We ran HSE06 on WPt3 [R-3m] and found that its density of electronic states g(E) within roughly 0.2 eV on either side of the Fermi level is 0.554 states/eV per atom, its Voigt–Reuss–Hill shear modulus is 55.01 GPa, its E_VRH is 155.1 GPa, its elastic constant C11 is 386.7 GPa, its elastic constant C12 is 323.3 GPa and its elastic constant C13 is 172.3 GPa. When TaRh [Cmmm] is calculated with r2SCAN (remark: doubtful: the average over energy may be far from the value at the Fermi level itself, and can even change the other way), the density of electronic states g(E) within roughly 0.2 eV on either side of the Fermi level is 0.771 states/eV per atom.